First-principles data

At the PBEsol+DMFT level, the neutral V(Cu) defect in monoclinic CuSO3 in C2/m, #12 (supercell of 30 atoms) shows a largest long-lived d-shell local moment in the paramagnetic state of 0.709 Bohr magnetons and a max. instantaneous d moment of 0.927 Bohr magnetons.